First-principles data

1. O vacancy near the (1$\bar{1}$00)-oriented 4H-SiC/SiO$_2$ interface, at a depth of 5.5 Å in amorphous SiO$_2$ from interface 1, 2-fold coordinated by Si: HSE06 hybrid DFT (remark: one site in one model) total spin magnetic moment (q = +1) 1 μ_B, closest Si–Si distance across the vacancy at charge +1 3.85 angstrom, largest Hirshfeld atomic magnetic moment, on Si, in charge state +1 0.66 μ_B